- (100)-oriented Y2HfGa2 surface (space group P4/mbm, No. 127), 18.2 Å film: HSE06 DOS within ~0.2 eV of EF 0.712 states/eV per atom
- (11-20)-oriented Co3AgCu2 surface (space group P3m1, No. 156), 3.8 Å film: optB88-vdW DOS within ~0.2 eV of EF 0.937 states/eV per atom, maximum site-projected spin moment 1.901 Bohr magnetons
- Y3Cu4Si2 (space group C2/m, No. 12): r2SCAN+SOC DOS within ~0.2 eV of EF 0.383 states/eV per atom
- La2PtAl (space group R3m), (11-20) surface, 13.6 Å film: r²SCAN DOS within ~0.2 eV of EF 0.841 states/eV per atom
- CaPtAl (space group P-62m): vdW-DF-C09 DOS within ~0.2 eV of EF 0.468 states/eV per atom
- (10-10)-oriented MgSn5 surface (space group P-62m, No. 189), 4.9 Å film: BEEF-vdW (remark: doubtful) DOS within ~0.2 eV of EF 0.771 states/eV per atom
- TiAuAl (space group I4mm, No. 107): MGGAC DOS within ~0.2 eV of EF 0.492 states/eV per atom, average band velocity magnitude at EF 4.363 10⁵ m/s
- TiNiCu2, film with its surfaces parallel to the (001) planes, about 10 Å thick ({001} on the underlying tetragonal axes), with Co for the outermost Cu: optB86b-vdW DOS within ~0.2 eV of EF 0.675 states/eV per atom
- (110)-oriented Hf4C3N surface (space group P4/mmm, No. 123), 9.2 Å film: PBEsol DOS within ~0.2 eV of EF 0.172 states/eV per atom
- Ni2AsSe2 (space group P63/mmc), sheet, 4 layers: SCAN+rVV10 DOS within ~0.2 eV of EF 0.469 states/eV per atom
- (110)-oriented rutile VO2 surface (space group P4_2/mnm, No. 136), 12.8 Å film: rMS-RPBEl DOS within ~0.2 eV of EF 0.279 states/eV per atom, electron spin polarization in an energy window around EF 100 %, maximum site-projected spin moment 1.305 Bohr magnetons
- (10-10)-oriented Mn2Rh3Sb surface (space group P-3m1, No. 164), 3.8 Å film: PBEsol DOS within ~0.2 eV of EF 0.710 states/eV per atom, electron spin polarization in an energy window around EF 39.97 %, maximum site-projected spin moment 3.904 Bohr magnetons